Calculated properties

rhombohedral Sc4Hf3NbN8 (R-3m)
functional: r²SCAN
DOS(EF) (with SOC): 0.26 per eV per atom
cohesive energy including spin-orbit coupling: 6.94 eV atom⁻¹

triclinic Cu2NiV3(PO4)6 (P1)
functional: r2SCAN+U
band-gap shift per unit pressure: 11.9 meV/GPa
calculated volume deformation potential of the band gap aV: -1.56 eV
calculated dE_g^dir/d ln V: -1.71 eV
d ln μ/d ln V of the magnetic moment μ: 0.19
bulk modulus B: 131 GPa

AgPb2Cl5 (C2/c)
functional: r2SCAN+rVV10
Ag 4d orbital occupancy per atom: 9.9
DOS-weighted average of E − E_VBM over occupied Ag 4d states: -2.22 eV
Pb 6s orbital occupancy per atom: 2.0
DOS-weighted average of E − E_VBM over occupied Pb 6s states: -7.15 eV
Pb 6p orbital occupancy per atom: 1.2
Cl 3p orbital occupancy per atom: 5.5

HfCrCo (Imma)
functional: r²SCAN
Hf 5d partial density of states at the Fermi level per eV per Hf atom: 0.53
Cr 3d partial density of states at the Fermi level per eV per Cr atom: 0.62
Co 3d partial density of states at the Fermi level per eV per Co atom: 0.69